GGA-PBEsol run on IrPd3 (space group P-3m1), (10-10) surface, 4.7 Å film finished: density of states within about 0.2 eV of the Fermi level = 1.370 states/eV per atom
r²SCAN run on ordered Zr₀.₂₅Ti₀.₇₅ (space group #194) finished: density of states within about 0.2 eV of the Fermi level = 0.985 states/eV per atom
GGA-PBE run on SrGa₄(100) (space group #139), 4.4 Å slab (remark: doubtful) finished: density of states within about 0.2 eV of the Fermi level = 0.573 states/eV per atom
GGA-PBE run on V2CrFe (space group P4/mmm) finished: density of states within about 0.2 eV of the Fermi level = 0.617 states/eV per atom, mean Fermi velocity = 2.443 10⁵ m/s
PW91 run on Mg₃RuC₄ (space group #71) finished: density of states within about 0.2 eV of the Fermi level = 0.382 states/eV per atom
GGA-PBE run on WCrN₂(110) (space group #107), 7.8 Å slab (remark: doubtful) finished: density of states within about 0.2 eV of the Fermi level = 0.614 states/eV per atom
rev-vdW-DF2 run on AgSb₂AlSe₅ (space group #156), sheet, 1-layer finished: density of states within about 0.2 eV of the Fermi level = 0.231 states/eV per atom
GGA-PBEsol run on barium silicide(112̄0) (space group #191), 4.1 Å slab finished: density of states within about 0.2 eV of the Fermi level = 0.476 states/eV per atom
GGA-PBEsol run on NbHfSe₂Te₂ (space group #10) finished: density of states within about 0.2 eV of the Fermi level = 0.552 states/eV per atom
GGA-PBE run on ordered RhSi₀.₅Ge₀.₅(010) (space group #26), 12.9 Å slab finished: density of states within about 0.2 eV of the Fermi level = 0.340 states/eV per atom
PBE+rVV10L run on NaBi, (110) film, about 12 Å thick ({100} on the underlying cubic axes), with Li for the outermost Na (remark: doubtful) finished: density of states within about 0.2 eV of the Fermi level = 0.615 states/eV per atom
rev-vdW-DF2 run on IrGe(001) (space group #62), 12.5 Å slab (remark: doubtful: the average over energy may be far from the value at the Fermi level itself, and can even change the other way) finished: density of states within about 0.2 eV of the Fermi level = 0.434 states/eV per atom
PBE+D3(BJ) run on VSeTe (space group #164), sheet, 2 layers thick (remark: doubtful) finished: density of states within about 0.2 eV of the Fermi level = 0.282 states/eV per atom, spin polarisation near the Fermi level = -34.47 %
PBE+rVV10L run on PtAl, (110) film, t ≈ 13 Å, outermost Al atoms replaced with Mn finished: density of states within about 0.2 eV of the Fermi level = 0.488 states/eV per atom, spin polarisation near the Fermi level = -5.40 %, largest spin moment on one atom = 3.936 μB
LDA run on elemental tin, (110) film, t ≈ 12 Å, outermost Sn atoms replaced with Si finished: density of states within about 0.2 eV of the Fermi level = 0.733 states/eV per atom
revPBE run on wolfram(110), 6.7 Å slab finished: density of states within about 0.2 eV of the Fermi level = 0.844 states/eV per atom
GGA-PBE run on Sc₂Al (space group #194) finished: density of states within about 0.2 eV of the Fermi level = 1.243 states/eV per atom
LDA run on CsCl-type CoFe(110), 12.1 Å slab finished: density of states within about 0.2 eV of the Fermi level = 0.828 states/eV per atom, spin polarisation near the Fermi level = -57.12 %, largest spin moment on one atom = 2.795 μB
LDA run on manganese(II) selenide(101̄0) (space group #194), 9.8 Å slab (remark: not the ground state) finished: density of states within about 0.2 eV of the Fermi level = 0.872 states/eV per atom, spin polarisation near the Fermi level = -6.95 %, largest spin moment on one atom = 3.611 μB
r²SCAN run on hexagonal vanadium disilicide(0001), 6.4 Å slab finished: density of states within about 0.2 eV of the Fermi level = 0.349 states/eV per atom, spin polarisation near the Fermi level = -11.73 %, largest spin moment on one atom = 1.405 μB
GGA-PBEsol run on YNi₂Si₂ (space group #139) finished: density of states within about 0.2 eV of the Fermi level = 0.617 states/eV per atom
GGA-PBEsol run on Cu3Ni, (111) film, about 8 Å thick, with Pt for the outermost Cu (remark: doubtful) finished: density of states within about 0.2 eV of the Fermi level = 1.027 states/eV per atom
GGA-PBEsol run on TaSiC2, (11-20) film, about 10 Å thick (on the ordered crystal's own axes), with Zr for the outermost Ta finished: density of states within about 0.2 eV of the Fermi level = 0.318 states/eV per atom
r²SCAN run on ZrSn₂(010) (space group #70), 9.7 Å slab finished: density of states within about 0.2 eV of the Fermi level = 0.541 states/eV per atom
r²SCAN run on anti-CdI2-type argentous oxide(112̄0), 7.7 Å slab finished: density of states within about 0.2 eV of the Fermi level = 0.804 states/eV per atom
GGA-PBE run on orthorhombic NiGe (space group Pnma), (001) surface, 5.7 Å film finished: density of states within about 0.2 eV of the Fermi level = 0.547 states/eV per atom
GGA-PBEsol run on purple plague (Al₂Au), (111) face, 10.4 Å slab (remark: doubtful) finished: density of states within about 0.2 eV of the Fermi level = 0.490 states/eV per atom
GGA-PBE run on SrHfRu2Ge2 (space group Pmn21), (100) surface, 6.6 Å film finished: density of states within about 0.2 eV of the Fermi level = 0.515 states/eV per atom
r2SCAN+D3(BJ) run on VS2 (space group P-3m1), sheet, 4 layers finished: density of states within about 0.2 eV of the Fermi level = 0.730 states/eV per atom
GGA-PBE run on Ti2CN (space group R-3m), (11-20) surface, 7.6 Å film finished: density of states within about 0.2 eV of the Fermi level = 0.345 states/eV per atom
r2SCAN+rVV10 run on PtNi₃Al₄(110) (space group #123), 6.1 Å slab finished: density of states within about 0.2 eV of the Fermi level = 0.441 states/eV per atom
revPBE run on nickel monoaluminide, (110) film, t ≈ 12 Å, outermost Al atoms replaced with Pt finished: density of states within about 0.2 eV of the Fermi level = 0.614 states/eV per atom